Simulation summary

Compound & Symmetry & System & expt. & Theory & Remark & Result \\
\hline
Co$_{2}$Pt & #63 & - & - & HSE03 & - & D(E) averaged from about 0.2 eV below to about 0.2 eV above E$_{F}$ 0.406 states/eV per atom; spin polarisation near the Fermi level -45.22 %; largest single-site spin moment (m$_{max}$) 2.371 μB \\
Cu$_{3}$Pt$_{2}$Co & #63 & - & - & DFT (PBEsol) & - & mass per unit volume 14.00 g/cm3; average nearest-neighbor distance 2.578 Å; lattice parameter a 7.875 Å; lattice parameter b 4.550 Å; cell parameter along the c axis 8.470 Å; mean bond length at the Co site for 12-fold coordination 2.608 Å \\
W$_{5}$AlTa$_{4}$ & #123 & (001)-plane biaxial strain: +0.5% & - & EAM (force field) & - & volume 16.9 Å³ per atom \\
PtB & #12 & - & - & r2SCAN meta-GGA & - & computed E$_{gap}$ 0.00 eV \\
ZnCuAgAu & #216 & - & - & PET-OMat-S (machine-learned potential) & - & modulus of rigidity (Hill average) 17.10 GPa; E$_{VRH}$ 48.83 GPa; elastic tensor component C$_{11}$ 113.3 GPa; elastic tensor component C$_{12}$ 111.9 GPa; elastic tensor component C$_{44}$ 53.53 GPa; Poisson's ratio (Voigt–Reuss–Hill average) 0.428 \\
NbAsS & #71 & uniaxial [001] strain of +3% & - & DFT-LDA & - & volume 16.9 Å³ per atom \\
SnAgMg & #194 & - & - & r2SCAN+SOC & doubtful & D(E) averaged from about 0.2 eV below to about 0.2 eV above E$_{F}$ 0.436 states/eV per atom \\
NiIrYP$_{2}$ & #119 & - & - & DFT (PBEsol) & - & volume 14.7 Å³ per atom \\
zinc-blende CdS & F-43m & +4.5% shear strain between [001] and [110] & unstrained CdS (cubic, F-43m): band gap 2.5 eV (direct) & HSE06 hybrid DFT & - & computed smallest valence-to-conduction band gap at the same k-point 2.033 eV \\
AlSr$_{3}$O$_{4}$F & #140 & - & - & HSE06 hybrid DFT & doubtful: it includes the strain energy of another functional's geometry & E$_{f}$ -3.15 eV per atom \\
CdNbCl$_{4}$ & #12 & - & - & DFT-LDA & - & volume 22.6 Å³ per atom \\
Bi$_{4}$Sr$_{3}$BaCs$_{4}$ & #121 & (001)-plane biaxial strain: -1.6% & - & DFT (PBEsol) & - & energy difference ΔE with respect to the unstrained lattice 1.707 meV/atom; mean biaxial stress (tension positive) -0.355 GPa \\
ZrSi & #225 & - & - & HSEsol & - & D(E) averaged from about 0.2 eV below to about 0.2 eV above E$_{F}$ 0.195 states/eV per atom; average Fermi velocity 5.204 10⁵ m/s \\
MgCd3S4 & R3m & -4.5% biaxial strain in the (10-10) plane, other dimensions held & - & mBEEF & - & energy difference ΔE with respect to the unstrained lattice 47.79 meV/atom; mean biaxial stress (tension positive) -6.974 GPa \\
LiScBr4 & P2/m & - & - & rVV10 & without LO-TO splitting & highest phonon wavenumber at q = 0 (without LO–TO splitting) 310 cm-1 \\
SnSi$_{11}$ & #25 & - & - & r2SCAN meta-GGA & without LO-TO splitting & highest phonon wavenumber at q = 0 (without LO–TO splitting) 508 cm-1 \\